We ran DFT (PBEsol) on a (110) slab of B2 IrAl in Pm-3m (d_slab = 10.6 Å) and found that its density of states within about 0.2 eV of the Fermi level is 0.358 states/eV per atom.

We ran revPBE on a (100) slab of tetragonal ZrMoTe8 in P422 (d_slab = 19.7 Å) and found that its density of states within about 0.2 eV of the Fermi level is 0.619 states/eV per atom.

We ran r2SCAN meta-GGA on a (110) slab of orthorhombic Ru2CoNi in Pmmm (d_slab = 4.2 Å) and found that its density of states within about 0.2 eV of the Fermi level is 1.189 states/eV per atom, its spin polarisation near the Fermi level is -0.53 % and its largest spin moment on one atom is 1.879 μB.

We ran DFT-LDA on a (10-10) slab of hexagonal BaMg2 in P63/mmc (d_slab = 11.2 Å) and found that its density of states within about 0.2 eV of the Fermi level is 0.948 states/eV per atom.

We ran r2SCAN+D3(BJ) on monoclinic ZrTi3N4 in C2/m and found that its density of states within about 0.2 eV of the Fermi level is 0.394 states/eV per atom.

When tetragonal TiAu4 in I4/m is calculated with WC, the density of states within about 0.2 eV of the Fermi level is 0.704 states/eV per atom.

We ran DFT (PBEsol) on orthorhombic Nb2AsP in Imm2 (remark: doubtful) and found that its density of states within about 0.2 eV of the Fermi level is 0.183 states/eV per atom.

We ran r2SCAN meta-GGA on a nanosheet of hexagonal TaSe2 in P63/mmc (2 monolayers) and found that its density of states within about 0.2 eV of the Fermi level is 0.772 states/eV per atom.

We ran DFT (PBE) on a (100) slab of orthorhombic ZrNiSi2 in Pmn21 (d_slab = 7.7 Å) and found that its density of states within about 0.2 eV of the Fermi level is 0.338 states/eV per atom.

We ran DFT (PBEsol) on a (001) slab of tetragonal GaBi in P4/nmm (d_slab = 9.4 Å) (remark: doubtful) and found that its density of states within about 0.2 eV of the Fermi level is 0.295 states/eV per atom.

When a (10-11) slab of hexagonal close-packed Al (d_slab = 10.9 Å) is calculated with DFT (PBE), the density of states within about 0.2 eV of the Fermi level is 0.478 states/eV per atom.

We ran DFT-LDA on AlBAsSb in R3m and found that its density of states within about 0.2 eV of the Fermi level is 0.195 states/eV per atom and its mean Fermi velocity is 3.976 10⁵ m/s.